Simulation summary

Within WC, PtTe5 (space group P2/m) is found to have a density of states within about 0.2 eV of the Fermi energy of 0.282 states/eV per atom.
ZnCd2HgSe4 (space group Cm) was studied in HSE06, where its effective mass of electrons equals 0.09 m_e.
Within HSE06, Au₂CoNiSn₈ (space group I4/mmm, No. 139) is found to have a ΔEf of -0.02 eV atom⁻¹.
La₄O₃Se (space group Pm3̄m, No. 221) was studied in PET-OMAD-S (machine-learned potential), where its Hill-averaged shear modulus GH equals 57.21 GPa, its E_VRH equals 147.7 GPa, its highest Γ-point phonon frequency of the simulation cell equals 290.8 cm-1, its energy of mixing ΔE_mix (reference states: LaSe and LaO, both in space group Fm3̄m) equals 254.4 meV atom⁻¹, its Poisson's ratio (Hill) equals 0.291 and its longitudinal sound velocity vl (polycrystalline) equals 5.277 km/s.